According to WC, Au2AgZn4 (space group C2/m) has a density of states within about 0.4 eV of the Fermi energy of 0.249 states/eV per atom.
At the hybrid DFT (HSE06) level, a neutral missing Pd atom (V_Pd) (next to 4 Se and 2 Sn) in Pd2Se3Sn (space group P-3, No. 147) (supercell of 36 atoms) shows a density of states within about 0.4 eV of the Fermi energy of 0.288 states/eV per atom.